{"compound": "ordered AlSb0.75As0.25", "space_group": "No. 215", "system": "point defect Co_Al, atomically ordered alloy", "method": "HSE", "shortest Co–As bond length, q = 0 [Å]": 2.43, "displacement of Co from the lattice site in charge state 0 [Å]": 0.09, "shortest Co–As bond length, q = -1 [Å]": 2.46, "displacement of Co from the lattice site in charge state -1 [Å]": 0.05}